Simulation summary

PBEsol gives diffusion of the interstitial N along the coincidence interface of Al3Sc(111) with N-terminated wurtzite AlN(000-1) (4:13 surface unit cells, twist angle 13.9°, in-plane strain in AlN of 3.2% and 3.2%) (remark: the same calculation in r2SCAN missed its lab check; an idealized interface) a segregation energy of the defect from the Al₃Sc lattice interior (negative = trapped at the boundary) of -1.35 eV.

PBEsol gives diffusion of the pair of substitutional Cu and a vacancy on Al sites along the coincidence interface of Al3Sc(111) with O-terminated α-quartz SiO2(0001) (3:4 surface unit cells, twist angle 30°, in-plane strain in SiO₂ of 1.7% and 1.7%) (remark: the same calculation in r2SCAN missed its lab check; an idealized interface; a lower structure may exist) a segregation energy of the defect from the Al₃Sc lattice interior (negative = trapped at the boundary) of -1.99 eV.